| Formula | Case | Theory | Remark | Ground-state intrinsic atomic orbital (IAO) charge on the oxygen atom [e] |
|---|---|---|---|---|
| amorphous Al2O3 on amorphous InGaZnO4 | O atom (bonded to 3 Al at 1.79 to 1.94 Å; 2.8 Å from the defect's centre; 4.5 Å into the amorphous Al2O3 from the interface) at an O vacancy with added N (charge -1; 2.6 Å into the amorphous Al2O3 from the interface) in a stack | hybrid DFT (HSE06) | one small model of the interface; includes a wider rearrangement of the stack | -0.89 |
| a-HfO<sub>2</sub> on a-InGaZnO<sub>4</sub> | O atom (bonded to 2 Ga at 1.86 to 1.91 Å, 1 Zn at 1.93 Å and 1 In at 2.27 Å; 4.5 Å from the defect's centre; 4.8 Å into the amorphous InGaZnO4 from the interface) at an O vacancy with added 2 H (charge +2; 5.1 Å into the amorphous InGaZnO4 from the interface) in a stack | hybrid DFT (HSE06) | one small model of the interface; includes a wider rearrangement of the stack; the passivant doesn't stay bonded at the defect | -0.92 |